First-principles data

- SrSc2Ga4 [Immm]: r²SCAN electronic density of states at the Fermi level N(EF) 0.54 per eV per atom
- La6Se5 [C2/m]: r2SCAN+rVV10 energy width ΔE of the hyperbolic window 0.00 eV, average interband dielectric loss factor ε″ over the 800–2500 nm band 28
- Li17Ag3Sn6 [P31m]: r²SCAN bare intraband plasma frequency ħω_p 4.23 eV, minimum unscreened plasma energy over polarizations 2.39 eV, solar absorptance of an opaque sample 52 %, fraction of daylight transmitted by a 10-nm-thick film 34 %, average interband dielectric loss factor ε″ over the 800–2500 nm band 7.8
- C16H30NiO6 [P-1]: r2SCAN+rVV10 mean Bader charge on nickel atoms 1.39 e, mean Bader charge on hydrogen atoms 0.06 e, mean Bader charge on carbon atoms 0.25 e, mean Bader charge on oxygen atoms -1.21 e